First-principles data

| crystal | case | method | remark | log10(net TOF / s⁻¹) at 150 °C, without competing reactions | log10(net TOF / s⁻¹) at 250 °C, without competing reactions | log10(net TOF / s⁻¹) at 350 °C, without competing reactions |
|---|---|---|---|---|---|---|
| amorphous SiO2 with 4.1 OH/nm² | reaction Ru(tmm)(CO)3 → Ru(tmm)(CO)2* + CO (Ru(tmm)(CO)3 = tricarbonyl(trimethylenemethane)ruthenium) at a full inhibitor layer of 2,2,6,6-tetramethyl-3,5-heptanedione (enol) (bound by Hthd + OH* → C11H19O2* + H2O; 1.4 per nm²), lateral cell area 1.45 nm², under 10 Pa of gas | transition-state theory on r2SCAN+rVV10 | not checked against measurements; an unconfirmed saddle; one patch of a glass that a learned potential made; the reference layer relaxed to a lower form; the separated products may be too high; the slab has a lower form; with estimated vibrations | -22.3 | -18.4 | -15.7 |